At the ωB97X-D3(BJ) level, gaseous AsS⁻ (triplet, anion of: arsenic monosulfide) shows a distance between the arsenic and sulfur atoms of 2.101 Å.